Computed values

Crystal	Symmetry	Case	Theory	Remark	Result
a-Ta$_{2}$O$_{5}$ (4.7 OH/nm²)	-	O atom (in C7H12NOZr; bonded to H and Zr; accepting an H bond from O) of the adsorbed product of the step O-Zr(C5H5)(NMe2)2* + H2O → O-Zr(C5H5)(NMe2)(OH)* + HNMe2 (earlier: ZrCp(NMe2)3 binds at O-H and loses NMe2 as HNMe2), coverage 0.79 × 10¹⁴ cm⁻²	r²SCAN+rVV10	one small patch, and a learned potential made the glass; the surface is metastable, as it has a lower form; the product may have lower forms	bond length O-H 0.96 Å; bond length O-Zr 2.02 Å; hydrogen-bond length from H to its acceptor (accepted from O) 1.81 Å; height above the adsorbate-free surface's top heavy atom 1.5 Å
the aqueous equilibrium [Pt(C3H3O4)(H2O)3]⁺ ⇌ [Pt(C3H2O4)(H2O)2] + H2O + H⁺	-	ligand, in any protonation state: malonate	ωB97M-V/SMD//B3LYP-D4 with 12 explicit outer waters plus a DLPNO-CCSD(T) correction found without them	the same calculation in ωB97M-V/SMD missed its lab check; the method's mean absolute error on like measurements is 1.9 log units	pKa at 25 °C -2.5
θ-aluminium oxide	C2/m, No. 12	Mg–vacancy complex (Mg$_{\mathrm{Al}}$–V$_{\mathrm{Al}}$), charge -1, spin 3/2, on the Al site with 4 O at a mean 1.77 Å and the Al site with 6 O at a mean 1.93 Å, about Cs symmetry, nucleus: Al with 6 O at 1.80 to 1.99 Å, part of the defect, 6.25 Å from the atom with the most spin	PBEsol on HSE06 geometries	the ground state is unsure	quadrupole coupling eQVzz/h of ²⁷Al -7.53 MHz; net spin on the atom (in its Voronoi cell) -0.002 electrons
ZrSiO4	I41/amd	Al on Si's site, charge 0, spin 1/2, about Cs symmetry, nucleus: Zr with 8 O at 2.07 to 2.30 Å, 2.22 Å from the atom with the most spin	r²SCAN on HSE06 geometries	a lower, rearranged state exists; the isotropic part lacks core polarization; in a test radical the isotropic part was over 25% off the all-electron value	axial ⁹¹Zr hyperfine coupling b (A∥ = a + 2b) 0.53 MHz
Re_4 cluster on the clean AlN(10$\bar{1}$0) surface	-	adsorption only, no surface reaction	rev-vdW-DF2	the same calculation in r2SCAN+rVV10 missed its lab check	energy of the heaped or upright form less the flat-lying form 0.71 eV
amorphous SiO$_{2}$ with a surface OH density of 4.1 nm⁻²	-	band of the Hf-N stretch of N bonded to two C and Hf (one mode per cell) at the reacting site after the step (O)2Hf(NEtMe)2* + H2O → (O)2Hf(NEtMe)(OH)* + HNEtMe (earlier: Hf(NEtMe)4 binds at O-H and loses NEtMe as HNEtMe, then the grafted group loses NEtMe as HNEtMe to another O-H), cell area 1.5 nm²	DFT-PBEsol	one small patch, and a learned potential made the glass; the product may have lower forms	mean length of the stretching bonds 1.996 Å
Cl/Si$_{0.5}$Ge$_{0.5}$(100)-(2×1) with two Cl per dimer, one on each atom	-	surface Si atom (bonded to Cl, Si and 2 Ge, and to N of the adsorbate; 1.9 Å below the adsorbate-free surface's top heavy atom) beside intact adsorbed aniline, coverage 0.82 × 10¹⁴ cm⁻²	r²SCAN ΔSCF on r²SCAN+rVV10 geometries	one random arrangement of the alloy	core-level Si 2p3/2 binding energy (from the vacuum level of the adsorbate-free surface, calibrated to one measured line) 106.57 eV; core-level Si 2p3/2 binding-energy shift (relative to the substrate's own line) 1.26 eV; initial-state part of the Si 2p3/2 shift (relative to the substrate's own line) 1.11 eV; final-state (screening) part of the Si 2p3/2 shift (relative to the substrate's own line) 0.15 eV
wurtzite AlN co-doped with Li (2.08% of cation sites) and Ti (4.17% of cation sites)	-	unstressed, one Al$_{45}$Ti$_{2}$LiN$_{48}$ SQS, +P to −P along the lowest unconstrained path located, 48 f.u. switched	DFT (r2SCAN)	not checked against measurements	switching barrier 80.1 meV per formula unit
an Al vacancy near the interface of Al2O3 on Al0.25Ga0.75N(0001)	-	3.4 Å into the Al0.25Ga0.75N from interface 1, the Ga face, (0001), of Al0.25Ga0.75N against Al2O3, at a site bonded to 4 N	DFT (r2SCAN)	one site in one model; a broken-symmetry spin state; the same calculation in HSE06 missed its lab check	transition level above valence band of Al0.25Ga0.75N (+1/0) 0.18 eV
silicon dangling bond with two O back-bonds and one Si back-bond near the SiO$_{2}$/Si(111) interface	-	1.4 Å into the amorphous SiO2 from interface 1, total charge +1, reaction: Si-H + H in a bond of the channel → bare Si + H2	DFT (r2SCAN)	one path at one site in one model; the reactants have a lower arrangement; the same calculation in HSE06 missed its lab check	forward barrier 1.18 eV; reaction energy (final less initial state) 0.19 eV
substitutional hafnium on an tungsten site in a-Ni$_{55}$W$_{45}$	-	arithmetic mean over sites	DFT (r2SCAN)	a learned potential made the glass	Bader charge of Hf 1.49 e; Bader volume of Hf 12.9 Å³; magnetic moment of Hf 0 μB; distance from Hf to its nearest atom 2.53 Å
perovskite BaTiO$_{3}$:La,Na (1 La_Ba + 1 Na_Ba per 8 f.u.)	-	stress-free monoclinic cell (Cm), most stable ordering examined, a ≤ b ≤ c in pseudocubic notation, constant-strain values for one domain at 0 K	DFT-PBEsol	the same calculation in r2SCAN+rVV10 missed its lab check; seems to include a switch that may be irreversible; the cell is polar, so this may be a frozen ferroelectric's response	permittivity between fields of ±1 MV/cm (along a) 268; polarization induced by 1 MV/cm (along a, in the stiffer sense) 7.62 μC/cm²; energy density stored at 1 MV/cm (along a, in the stiffer sense) 3.40 J/cm³; polarization induced by 1 MV/cm (along a, in the softer sense) 39.73 μC/cm²; energy density stored at 1 MV/cm (along a, in the softer sense) 4.52 J/cm³
cubic Y2O3	Ia-3	interstitial Pd, in the lowest form on its migration path	DFT (r2SCAN)	a rival form or path lies close; not checked against measurements	relaxation volume (charge 0) 16.8 Å³
Ge (germanium)	-	P–vacancy complex (P$_{\mathrm{Ge}}$–V$_{\mathrm{Ge}}$), at the measured lattice, charge 0, spin 1/2, about Cs symmetry, nucleus: Ge with 3 Ge at 2.47 to 2.56 Å, 3.51 Å from the atom with the most spin, mean of 2 alike	hybrid DFT (HSE06)	probably depends on the cell's size; sensitive to the k-mesh; the isotropic part lacks core polarization	principal ⁷³Ge hyperfine value (smallest in size) -30.2 MHz; principal ⁷³Ge hyperfine value (middle in size) -31.2 MHz; principal ⁷³Ge hyperfine value (largest in size) -35.8 MHz
perovskite-type BaTiO$_{3}$ in which strontium replaces 4 of the barium atoms and zirconium replaces 4 of the titanium atoms in 8 formula units	-	one special quasirandom structure, stress-free, space group P1	DFT-PBEsol	not checked against measurements	lowest zone-center optical phonon (40-atom cell, no LO-TO splitting) 58 cm-1; highest zone-center optical phonon (40-atom cell, no LO-TO splitting) 813 cm-1
aqueous oxidation of the Si-Si bond of Si(OH)3-SiH2PH2 (a cluster model of phosphorus-doped silicon) by HO2⁻	-	stepwise oxidation mechanism, 3 additional explicit waters, etchant concentration 1 mol/L	ωB97M-V/C-PCM//B3LYP-D4	this method missed its lab check	Gibbs energy barrier at 25 °C (largest rise from the reactants or any minimum reached first) 35.3 kJ/mol; log10 of the Eyring rate per bond in s⁻¹ (25 °C, 1 mol/L of etchant) 6.6
transition state 2 in the aqueous-phase scission of the Si-Si bond of Si(OH)$_{3}$-SiF$_{3}$, a cluster model of Si, by the HF$_{2}$⁻ anion	-	3 further explicit waters, etchant at 1 mol/L, associative path; at this point: Si-Si breaks	B3LYP-D4/C-PCM	-	Si-Si distance (bond to the leaving group) 2.884 Å; magnitude of the imaginary frequency 127 cm-1
TiRu	Pm$\bar{3}$m, No. 221	vacancy-assisted Os migration, substitutional on the Ru site, paired with V_Ru	RPBE on r²SCAN geometries	not checked against measurements	solute-vacancy binding energy (positive if they attract) 0.05 eV
amorphous InGaZnO_x (In/Ga/Zn molar ratio 5/1/3)	-	O atom (bonded to 3 In and 1 Zn; 3.27 Å from the defect) at an O vacancy holding one H (charge -1; as H on metal; the missing O was bonded to 4 In; nearest metals In at 1.7 Å, In at 1.8 Å, In at 2.2 Å, In at 2.4 Å and Zn at 3.2 Å)	HSE06 on r²SCAN geometries	such values missed their lab check; a learned potential made the glass; it may ionize in a larger cell; metals trap two of the electrons, and in HSE06 such forms are almost never as stable as charge +1	quadrupole coupling C_Q of ¹⁷O 1.78 MHz
CH$_{4}$* → CH$_{3}$* + H* on a CoSi(100) slab (Co/Si-terminated) with a preadsorbed CH$_{3}$ coverage of 6.8 nm⁻²	-	surface cell area 1.17 nm²	rev-vdW-DF2	this method missed its lab check on clean surfaces' barriers; the layer rearranges into a higher form than its reference, and a lower one may exist	reverse activation barrier from the separately adsorbed products 0.20 eV
SiH2I2 adsorbed on Si-terminated MnP-type RhSi(011) (axes b < a < c) precovered with 10.1 F per nm²	-	1.58 nm² cell	rev-vdW-DF2	the surface itself rearranges; the layer rearranges into a lower form than its reference; the layer has a lower arrangement that the search missed; may include a further rebuilding of the surface	shortest bond from adsorbate I to surface Rh 2.75 Å; longest I-Si bond length within the adsorbate 2.59 Å; Si-H bond length within the adsorbate 1.48 Å
CH2CNH adsorbed on Al/Cu-terminated η2-CuAl(001) (axes b < c < a)	-	-	optB88-vdW//rev-vdW-DF2	the same calculation in rev-vdW-DF2 missed its lab check on binding energies	harmonic free energy of adsorption at 10 Pa (200 °C) -1.48 eV; harmonic free energy of adsorption at 10 Pa (300 °C) -1.19 eV; harmonic free energy of adsorption at 10 Pa (400 °C) -0.90 eV
unsupported 8-cation-layer Hf$_{0.5}$Zr$_{0.5}$O$_{2}$ (111) slab cleaved from the centrosymmetric orthorhombic Pbcn phase	-	4.9 x 5.7 x 5.2 Å reference cell for hkl, interleaved Hf and Zr planes, uncovered surfaces	LDA on r²SCAN+rVV10 geometries	not checked against measurements	energy of the crystal that it was cut from relative to the bulk monoclinic (P21/c) phase 194.4 meV per cation
Ta (elemental tantalum)	Im$\bar{3}$m, No. 229	Br diffusing interstitially	RPBE on rescaled r²SCAN geometries	not checked against measurements	migration barrier for diffusion in three dimensions (without zero-point energy) 0.62 eV; migration barrier for diffusion in three dimensions (with zero-point energy from r2SCAN) 0.60 eV